Within RPBE on rescaled PBEsol geometries, a kink in the A step (close-packed, with a square microfacet) on the (111) surface of Ir (space group Fm-3m) (unreconstructed, from the vicinal (9 7 13) surface with kinks 6.8 Å apart and terraces 9.1 Å wide) (remark: the same calculation in r2SCAN+rVV10 missed its lab check; not converged with the slab's thickness or the k-mesh) is found to have a kink formation energy Ek of 220 meV, a mean thermal kink spacing x0 (independent-kink estimate, 25 °C) of 710 nm, a mean thermal kink spacing x0 (independent-kink estimate, 200 °C) of 30 nm and a mean thermal kink spacing x0 (independent-kink estimate, 400 °C) of 6.3 nm. A kink in the close-packed steps (A and B in turn) on the (0001) surface of Co (space group P63/mmc) (unreconstructed, from the vicinal (-1 3 -2 18) surface with kinks 6.1 Å apart and terraces 7.7 Å wide, mean of the A and B steps) was studied in RPBE on rescaled PBEsol geometries (remark: the same calculation in r2SCAN+rVV10 missed its lab check), where its kink formation energy Ek equals 184 meV, its mean thermal kink spacing x0 (independent-kink estimate, 25 °C) equals 160 nm, its mean thermal kink spacing x0 (independent-kink estimate, 200 °C) equals 11 nm and its mean thermal kink spacing x0 (independent-kink estimate, 400 °C) equals 3.2 nm. A kink in a ledge lying along [001] on the (110) surface plane of W (space group Im-3m) (using the kinked (14 7 -1) surface without reconstruction, kink separation 11.0 Å, terraces of width 6.7 Å) was studied in GGA-PBEsol (remark: the same calculation in r2SCAN+rVV10 missed its lab check; not converged with the slab's thickness or the k-mesh; negative in at least one functional, perhaps from numerical error or the kinks' interaction), where its kink formation energy Ek equals 23 meV.